Task: estimate the r2SCAN+D3(BJ) result for La2Y2O (P4/mmm) (remark: doubtful: the cell and its end members may not have kept one structure).
Answer: mixing enthalpy with respect to Pm-3m La4O and Pm-3m Y4O -61.89 meV per atom